Calculated properties

BaSrMg₄Bi₄ (P3̄m1) (2 + 2 superlattice) was studied in DFT (LDA), where its calculated band-gap energy equals 0.36 eV.
Within PET-OMat-S (machine-learned potential), Pb2Sn2S2TeSe (Pm) (3 + 3 superlattice) is found to have a V/N of 28.9 Å3/atom.
Within MS2, a sheet of GaS (two layers, parallel, S over Ga) is found to have an ionization energy of 6.17 eV.
TaTiRu₂Rh₂Co₂ (Pmmm) (2 + 2 superlattice) was studied in DFT-PBEsol, where its density ρ equals 11.92 g cm⁻³, its nearest-neighbor distance averaged over all atoms equals 2.628 Å, its a-axis lattice constant equals 3.693 Å, its b lattice parameter equals 3.773 Å, its length of lattice vector c equals 15.09 Å and its average nearest-neighbor distance around Ta (CN = 12) equals 2.661 Å.
Within PET-MAD-S 1.6 (machine-learned potential), SnSiGe₂ (P4̄m2) is found to have an E_f of 0.06 eV/atom.
Within DFT-PBEsol, MnFeC₂O₆ (R3̄) (1 + 1 superlattice) (remark: not the ground state) is found to have a V/N of 9.8 Å3/atom.
Cs₂V₂I₃Br₃ (P6̄m2) (1 + 1 superlattice) was studied in LDA+U, where its largest single-site spin moment (m_max) equals 2.705 μ_B.
Within r²SCAN+D3(BJ), a two-dimensional crystal of Sb₂Se₃ is found to have an ionization energy of 5.57 eV.
CsSnClI₂ (Pmmm) was studied in AM05, where its E_f equals -1.29 eV/atom.
CaZrIr₄ (Pmma) (2 + 2 superlattice) was studied in DFT-PBE (remark: doubtful: it includes the strain energy of another functional's geometry), where its E_f equals -0.54 eV/atom.
Within GW (G0W0 from PBE), B3 AlP is found to have a calculated band-gap energy of 2.37 eV. Measurements on it find a band gap of 2.5 eV (sphalerite, 298 K).
A two-dimensional crystal of WSe₂ (two layers, turned 180°, Se over a hollow) was studied in DFT (LDA), where its interlayer binding energy of the bilayer equals 0.152 J m⁻².
Within DFT-PBE, Zr₂TaTiSi₄ (Pm) (2 + 2 superlattice) is found to have a V/N of 16.4 Å3/atom.
Within PBE+D3(BJ), a sheet of Cd2AsBr (two layers, turned 180°, Cd over Cd) is found to have an interlayer binding energy of the bilayer of 0.189 J m⁻².
Within PET-OMat-S (machine-learned potential), Ta₄MoWCo₂ (P4/nmm) (2 + 2 superlattice) is found to have a V/N of 15.8 Å3/atom.
A two-dimensional crystal of InGaSe₂ (two layers, turned 180°, Se over In) was studied in PBE0@PBE (remark: doubtful), where its CBM depth below vacuum equals 4.13 eV.
Mn3Fe3Ge2 (P-6m2) was studied in DFT (LDA), where its calculated band-gap energy equals 0.00 eV.
Within DFT-PBE, Pt2NiPdSi4 (Pm) (1 + 1 superlattice) is found to have an E_f of -0.58 eV/atom.
Within DFT-HSE06, a two-dimensional crystal of MoSeTe (two layers, turned 180°, Te over Se) (remark: doubtful) is found to have an ionization energy of 5.86 eV.
Within optB88-vdW, PdPtGe₂ (P2₁/c) (2 + 2 superlattice) is found to have a mean density of states in a window of roughly ±0.4 eV centred on EF of 0.308 states/eV per atom.
Within EAM (force field), TaW₃ (R3̄m) is found to have a V/N of 16.3 Å3/atom.
A two-dimensional crystal of TaS₂ (two layers, parallel, S over S) was studied in DFT-r2SCAN, where its work function φ equals 6.08 eV.
Within DFT-PBEsol, Eu₂SeTe (P4/mmm) is found to have a mean density of states in a window of roughly ±0.4 eV centred on EF of 0.923 states/eV per atom, a spin polarisation of the electronic states near the Fermi level of 81.23 % and a largest single-site spin moment (m_max) of 6.589 μ_B.
Within DFT-PBE, TiWAl₂Co₂ (Imm2) (1 + 1 superlattice) is found to have an average nearest-neighbor distance around Al (CN = 6) of 2.427 Å.